When the point defect Ta$_\text{i}$ in β-silicon nitride (charge -2, spin 1/2, about C1 symmetry, nucleus: N with 3 Si at 1.70 to 1.82 Å, 3.25 Å from the atom with the most spin) is calculated with HSE06 (remark: a lower, rearranged state exists), the ¹⁴N isotropic hyperfine coupling constant is 4.68 MHz, the nitrogen-14 anisotropic hyperfine parameter (A∥ − a)/2 is 0.83 MHz, the ¹⁴N NQCC is -2.08 MHz, the η$_{EFG}$ is 0.19, the site spin magnetisation (Voronoi-cell integration) is 0.026 electrons and the PAW-sphere s spin population of the atom is 0.002 electrons.
When the reaction Ru(PhEt)(chd)* → Ru(cyclo[C(CH2CH2)CHCHCHCHCH])(chd)* + H* on Ru(10-15) (PhEt: ethylbenzene, chd: 1,3-cyclohexadiene) is calculated with harmonic transition-state theory on r2SCAN+rVV10//rev-vdW-DF2 (remark: the same calculation in rev-vdW-DF2 missed its lab check on barriers; a bond is so stretched that an adsorbate may be little more than its pieces), the log10 of the forward rate constant in s⁻¹ at 200 °C is 8.2, the log10 of the forward rate constant in s⁻¹ at 300 °C is 8.9, the log10 of the forward rate constant in s⁻¹ at 400 °C is 9.4 and the log10 of the reverse rate constant in s⁻¹ at 300 °C, per site at unit coverages is 7.4.
We ran ωB97M-V//ωB97X-D3(BJ) on the gas-phase dissociation LaCl2(NCO)⁺ → LaCl2⁺ + NCO (remark: not checked against measurements) and found that its dissociation energy D_0 is 1.26 eV.
We ran HSE06 on an O atom (bonded to 2 Si at 1.64 Å with an angle of 130°; 3.6 Å from the defect's centre; 1.2 Å into the amorphous SiO2 from the interface) at a Si dangling bond (backed by three Si, a model of the Pb1 centre) (charge 0; spin moment 1 μB; 0.8 Å into the Si from the interface) in a stack of SiO$_2$ on (001) silicon (model 4) (remark: one small model of the interface) and found that its ground-state O partial charge from intrinsic atomic orbitals is -0.90 e.
When a free-standing (011) slab of polar orthorhombic (Pca21) Hf$_{0.5}$Zr$_{0.5}$O$_2$ with 8 cation layers (polar axis c, Hf and Zr in alternate planes, 1×2 cell, with 1 × (F⁻ added on the positive face and O replaced by F on the negative face) per 75 Å² cell) is calculated with r2SCAN+rVV10 (remark: not checked against measurements), the cation interlayer relaxation Δd_1,2 vs. bulk (counted from the P+ surface) is -26.8 %, the cation interlayer relaxation Δd_2,3 vs. bulk (counted from the P+ surface) is 18.7 %, the cation interlayer relaxation Δd_3,4 vs. bulk (counted from the P+ surface) is -8.4 %, the cation interlayer relaxation Δd_4,5 vs. bulk (counted from the P+ surface) is 6.2 %, the cation interlayer relaxation Δd_5,6 vs. bulk (counted from the P+ surface) is -2.4 % and the cation interlayer relaxation Δd_6,7 vs. bulk (counted from the P+ surface) is 8.8 %.
When an In atom (with a share of the trapped electrons; neighbours O at 2.07, 2.19, 2.19, 2.23 and 2.41 Å; nearest metal In at 2.84 Å; 3.82 Å from the defect) at an O vacancy holding one H (charge -1; as H on metal; the missing O was bonded to 2 In and 1 Zn; nearest metals In at 1.9 Å, In at 2.0 Å, In at 2.6 Å, Ga at 3.2 Å and Ga at 3.3 Å) in a-InGaZnO$_4$ cooled at a rate of 270 × 10¹² K/s is calculated with r²SCAN (remark: such values missed their lab check, which had only other elements; a learned potential made the glass; metals trap two of the electrons, and in HSE06 such forms are almost never as stable as charge +1; includes a lasting rearrangement of the glass), the ¹¹⁵In NMR quadrupolar coupling parameter C_Q is -127 MHz and the quadrupolar asymmetry is 0.37.
When water-induced Sc–N bond scission in aqueous Sc(OH)$_2$(H$_2$O)-NHSc(OH)$_2$(H$_2$O) (a molecular model of ScN) (3 further explicit waters, in pure water, hydrolysis) is calculated with ωB97M-V/SMD//B3LYP-D4 (remark: this method missed its lab check; the metal has fewer neighbors than in many solids, so may react far more easily than its film; the metal may hold too few waters; ωB97M-V's barriers on metals are below measured ones; forms with a further bridge, which can be much lower, were left out), the Δ‡G at 25 °C (greatest increase from the reactants or any preceding local minimum) is 56.9 kJ/mol and the log₁₀(k$_{TST}$/s⁻¹) per bond (pure H₂O, 25 °C) is 2.8.
We ran r²SCAN on a V_O filled by one H in amorphous Ga-Zn-O, Ga:Zn = 5:1 (charge +1, with H bonded to Ga at 1.62 Å, Ga at 1.69 Å, and 2.39 Å from the nearest O) (remark: a learned potential made the glass; this method's wavenumbers just missed their lab check) and found that its highest harmonic wavenumber of H is 1898 cm⁻¹ and its net atomic charge of H from Bader analysis is -0.46 e.